MgHg4S3Se2 [R3m]
functional: DFT-r2SCAN
bulk modulus K: 55 GPa

HfTiSSe3 [Pm]
functional: vdW-DF-C09
density of states N(E) averaged over approximately E_F ± 0.2 eV: 0.124 states/eV per atom